Calculated properties

N-doped antipolar Pbca ZrO₂ (3.12% of anion sites) with charge-compensating vacancies on 1.56% of the O sites (clamped to the polar phase's (001) plane at +2% biaxial strain, in its own lowest orientation, Zr32O61N2 cell) was studied in r2SCAN+rVV10, where its average effective coordination number of Zr equals 6.7, its mean bond length at Zr sites equals 2.161 Å, its average effective coordination number of O equals 3.4, its mean bond length at O sites equals 2.160 Å, its average effective coordination number of N equals 3.8 and its mean bond length at N sites equals 2.143 Å.